At the isotropic Eliashberg theory in r²SCAN level, tetragonal CaPdAlSi2 (I-4m2) shows a superconducting transition temperature from isotropic Eliashberg theory of 0.0 K.

According to r2SCAN, the (001) face of tetragonal Zr8N5 (P-4m2) has a surface energy per unit area of 1.7 J/m².

According to r²SCAN+U, monoclinic Cu2Ge3O8 (C2/m) has a heat of formation of -1.5 eV per atom.

At the r2SCAN level, orthorhombic DyNi4Si (Cmmm) shows a shear modulus of 79 GPa and a Young's modulus of elasticity of 206 GPa.